Computed values

r2SCAN+DMFT at 600 K, paramagnetic run on TaRuO4 (I41md), double counting: following, kelvin: 600 finished: largest persistent on-site moment along one axis in the paramagnetic DMFT solution = 0.85 μB